Simulation summary

| Formula | Method | Remark | Dissociation energy at 0 K [eV] |
|---|---|---|---|
| vapor-phase elimination of atomic Cl from HfCl(OH) to give Hf(OH) | B2GP-PLYP-D3(BJ)//ωB97X-D3(BJ) | not checked against measurements; the spin-orbit correction may lower a closed shell slightly too much | 5.24 |